According to transition-state theory on HSE06-D3(BJ)//r2SCAN+rVV10, the reaction Mo(C6H6)* + H2 → MoH(C6H6)* + H* (with that H on an atom that held the fragment) on amorphous Al₂O₃ surface model with OH at 7.2 nm⁻² and a bound Mo(C₆H₆) species produced from Mo(C₆H₆)₂ with loss of C₆H₆ (1.11 nm² cell, gas at 10 Pa) (remark: not checked against measurements; a lower path may exist; one patch of a glass that a learned potential made; the precursor's own reaction is doubtful; the saddle may be that of another motion; the slab has a lower form; with estimated vibrations) has a log10 of the forward rate constant from the adsorbed state (s⁻¹) at 250 °C of -7.5.